First-principles data

GaF3(01-12) at its fivefold site, reaction Ga(acac)2* + F* → Ga vacancy + GaF(acac)2(g) at a top Ga atom (originally bonded to 5 F), 2.01 nm² cell / r2SCAN+rVV10 (remark: not checked against measurements; a state may be metastable) / desorption energy of the etch product 4.77 eV
formation of [Sn(NO$_{3}$)(OH)$_{3}$(H$_{2}$O)$_{2}$] from [Sn(OH)$_{4}$(H$_{2}$O)$_{2}$], NO$_{3}$⁻ and H⁺ in aqueous solution with release of H$_{2}$O, ligand, in any protonation state: nitrate / PBE0-D3(BJ)/SMD//B3LYP-D4 with 12 explicit outer waters (remark: not checked against measurements, and ωB97M-V/SMD's mean absolute error on binding constants is 1.8 log units) / log10 of the equilibrium constant at 25 °C 1.5
F_O defect in a free-standing SnO monolayer / DFT-HSE06 (remark: such sites, shapes and spins missed their lab check) / net spin moment (charge +1) 0.0 μB / distance from the F atom to its nearest neighbour, Sn (charge +1) 2.21 Å / Bader charge of the F atom (charge +1) -0.83 e / net spin moment (charge 0) 1 μB / distance from the F atom to its nearest neighbour, Sn (charge 0) 2.21 Å / Bader charge of the F atom (charge 0) -0.85 e
InGaZnO$_{4}$ (IGZO) in P2/m, No. 10, substitutional Ag impurity at the Ga site (AgGa), cation-ordered cell, minimum-energy defect configuration for every charge state / DFT-HSE06 (remark: not checked against measurements) / change in formation energy at a hydrostatic volume change of -1.5% (charge 0) 106 meV / change in formation energy at a hydrostatic volume change of +1.5% (charge 0) -106 meV / change in formation energy at -2% biaxial strain in the (001) plane (charge 0) 353 meV / change in formation energy at +2% biaxial strain in the (001) plane (charge 0) -288 meV / change in formation energy at -1% strain under uniaxial stress along [100] (charge 0) 43 meV / change in formation energy at +1% strain under uniaxial stress along [100] (charge 0) -48 meV
(10$\bar{1}$6) twin interface in TaN (WC type) / DFT-PBEsol (remark: not checked against measurements) / work of separation 4.98 J/m²
reaction RuO4* → RuO3* + O* on Al-terminated RuAl(100) precovered with 2.8 CH3 per nm², slab area 1.07 × 10⁻¹⁴ cm² per cell / harmonic transition-state theory on optB88-vdW//rev-vdW-DF2 (remark: the same calculation in rev-vdW-DF2 missed its lab check on clean surfaces' barriers; the surface itself rearranges; the barrier may be too high, as the path starts above the reactants' lowest state; may be too fast, as any rise to the separated fragments isn't counted) / log10 of the forward rate constant in s⁻¹ (200 °C) 2.5 / log10 of the forward rate constant in s⁻¹ (300 °C) 4.4 / log10 of the forward rate constant in s⁻¹ (400 °C) 5.8
dipolar dissociation (DD) channel e⁻ + BF$_{3}$(OH$_{2}$) → F⁻ + [BF$_{2}$(OH$_{2}$)]⁺ + e⁻ (gas phase) / CCSD(T)//ωB97X-D3(BJ) (remark: not checked against measurements) / thermochemical threshold energy at 0 K 9.78 eV
AlHBr$_{2}$(a) → AlBr$_{2}$(a) + H(a) on the W(110) facet / RPBE//rev-vdW-DF2 (remark: this method puts whole depositions too far uphill; a bond is so stretched that an adsorbate may be little more than its pieces) / reaction energy (each species adsorbed separately) -0.47 eV